First-principles data

α-cristobalite SiO₂(101) terminated by 4.9 non-geminal single silanol groups per nm², reaction O-Hf(NEtMe)3* + HCOOH → O-Hf(NEtMe)2(O2CH)* + HNEtMe (co-reactant's ligand exchange; following O-H* + Hf(NEtMe)4 → O-Hf(NEtMe)3* + HNEtMe; the grafted Hf is bonded to one O and one OH of the surface), surface supercell of 1.63 nm² by r2SCAN+rVV10 (remark: this method missed its lab check on barriers; a higher saddle may lie on the way; a lower path may exist; includes a rearrangement after desorption; the saddle may be that of another motion) => overall reaction barrier, maximum energy rise from any state to a subsequent state, including product desorption 0.54 eV